First-principles data

| crystal | space group | system | functional | remark | surface energy γ [J/m²] | observed |
|---|---|---|---|---|---|---|
| Cd3ZnSe2Te2 | Cm | (0 1 0) facet, thickness t = 6.6 Å | PBE | - | 0.2 | - |
| C40 TaSi2 | P6422 | (0001) facet, thickness t = 4.4 Å | PW91 | doubtful: it includes the strain energy of another functional's geometry | 2.2 | - |
| SiC | P63/mmc | (10-10) facet, thickness t = 7.4 Å | PBEsol | - | 3.2 | SiC (hexagonal, P63mc): mean surface energy = 3 J/m² |
| CaPd2As2 | I4/mmm | (1 0 0) facet, thickness t = 6.4 Å | LDA | doubtful: it includes the strain energy of another functional's geometry | 1.1 | - |